Calculations on H in an interstitial position (H_i) in Ce3 Pt3 Sb4 (I-43d) with r2SCAN+rVV10, against HSE06's band edges yield a depth ΔE of the deepest defect level from the closer of Ec and Ev of 0.23 eV, an EC − ED of 0.57 eV and a H⁺ interstitial formation energy at the valence band edge of 0.78 eV.

Calculations on interstitial Mg in CeNBr (P4/nmm) with r2SCAN, against HSE06's band edges (remark: relaxed again to a c axis 13% longer than its try's) yield a depth ΔE of the deepest defect level from the closer of Ec and Ev of 0.46 eV.

Calculations on H in an interstitial position (H_i) in As4 Hg1 In4 Se1 (R3m) with a hydrogen-like model (on r2SCAN+rVV10's band mass) (remark: a hydrogen-like estimate) yield a depth ΔE of the deepest defect level from the closer of Ec and Ev of 0.00 eV and an EC − ED of 0.00 eV.

With r2SCAN, against HSE06's band edges, we obtain for Mn in an interstitial position (Mn_i) in beta-TaON (P21/c) a depth ΔE of the deepest defect level from the closer of Ec and Ev of 1.14 eV.

Calculations on Ga in an interstitial position (Ga_i) in P4 Si1 Sn1 Zn2 (I-4) with r2SCAN, against HSE06's band edges yield a depth ΔE of the deepest defect level from the closer of Ec and Ev of 0.49 eV.

With r2SCAN+rVV10, against HSE06's band edges, we obtain for Ga on Ge's site in Ge4SiSe6 (Cc) a depth ΔE of the deepest defect level from the closer of Ec and Ev of 0.62 eV, an EC − ED of 1.07 eV, an EA − EV of 0.62 eV, a classical energy barrier to non-radiative capture at the defect of 0.11 eV and a peak position of the acceptor luminescence band of 0.55 eV.

With r2SCAN+rVV10, against HSE06's band edges, we obtain for H in an interstitial position (H_i) in Cl9 N1 W2 (P21/c) a depth ΔE of the deepest defect level from the closer of Ec and Ev of 1.01 eV, an EC − ED of 1.01 eV and a H⁺ interstitial formation energy at the valence band edge of -1.26 eV.

Calculations on interstitial H in PrNbO4 (C2/c) with r2SCAN+rVV10, against HSE06's band edges (remark: 4f levels left out) yield a depth ΔE of the deepest defect level from the closer of Ec and Ev of 1.32 eV, an EC − ED of 1.32 eV, an EA − EV of 3.93 eV and a H⁺ interstitial formation energy at the valence band edge of -2.13 eV.

With r2SCAN+rVV10, against HSE06's band edges, we obtain for interstitial Co in HgCd3S4 (P-43m) a depth ΔE of the deepest defect level from the closer of Ec and Ev of 0.24 eV.

With r2SCAN, against HSE06's band edges, we obtain for N on the O site (N_O) in Cu2 Ge1 O3 (Cc) a depth ΔE of the deepest defect level from the closer of Ec and Ev of 0.25 eV, an EA − EV of 1.30 eV, a classical energy barrier to non-radiative capture at the defect of 1.08 eV and a peak position of the acceptor luminescence band of 1.05 eV.

Calculations on Cu in an interstitial position (Cu_i) in Bi2 Ca1 O6 (P-31m) with r2SCAN, against HSE06's band edges yield a depth ΔE of the deepest defect level from the closer of Ec and Ev of 0.97 eV.

With r2SCAN, against HSE06's band edges, we obtain for interstitial Ga in Sr3W2O9 (C2/c) a depth ΔE of the deepest defect level from the closer of Ec and Ev of 0.96 eV.

Calculations on Cu in an interstitial position (Cu_i) in ZnGeO3 ilmenite with r2SCAN, against HSE06's band edges yield a depth ΔE of the deepest defect level from the closer of Ec and Ev of 1.76 eV.

Calculations on H in an interstitial position (H_i) in dolomite-type SrMg(CO3)2 with r2SCAN+rVV10, against HSE06's band edges yield a depth ΔE of the deepest defect level from the closer of Ec and Ev of 3.42 eV, an EC − ED of 3.65 eV, an EA − EV of 3.42 eV and a H⁺ interstitial formation energy at the valence band edge of -1.66 eV.

Calculations on Cu in an interstitial position (Cu_i) in O4 Sn1 Zr1 (Cmmm) with r2SCAN, against HSE06's band edges yield a depth ΔE of the deepest defect level from the closer of Ec and Ev of 1.54 eV.

Calculations on Fe in an interstitial position (Fe_i) in wurtzite InAs (P63mc) with r2SCAN+rVV10, against HSE06's band edges yield a depth ΔE of the deepest defect level from the closer of Ec and Ev of 0.21 eV.